## freestanding (101)-oriented tetragonal HfO₂ (P42/nmc) thin film with a thickness of 6 cation layers, indexed on a 3.6 × 3.6 × 5.2 Å cell, bare, doped with 1 Si for Hf per 45 Å² cell, dopants in the middle layers
r2SCAN on r2SCAN+rVV10 geometries results
remark: not checked against measurements
energy to dissolve Si, consuming low cristobalite and producing monoclinic HfO₂: 0.906 eV per Si
size of the change in the vacuum-level discontinuity caused by doping: 0.11 eV